Calculated properties

r2SCAN+rVV10 run on SnBiSbSe4 [R3m] finished: calculated electronic band gap = 0.3 eV
r²SCAN run on Cs2SiCl2F4 [I4/mmm, No. 139], (110)-plane biaxial strain: +1% finished: calculated electronic band gap = 6.2 eV
GW (G₀W₀@PBE) run on GaAl2P3 [P3m1] finished: calculated electronic band gap = 2.2 eV
HSE03 run on Pb3STe2 [I4/mmm, No. 139], (001)-plane biaxial strain: -0.8% finished: calculated electronic band gap = 0.5 eV
PBEsol run on In2Ga2AlSb5 [F222] (remark: doubtful: it relaxed to a cell whose proportions differ from the given one's by over 8%) finished: calculated electronic band gap = 0.0 eV
LAK run on TiMo4Cr3N8 [P3m1, No. 156], under 6 GPa pressure finished: calculated electronic band gap = 0.0 eV
PBE0@PBE run on Pb2ZrSnO6 [R3m, No. 160] finished: calculated electronic band gap = 5.1 eV
PBE run on BiSbTe3, two-dimensional crystal, +3% in-plane biaxial strain finished: calculated electronic band gap = 0.5 eV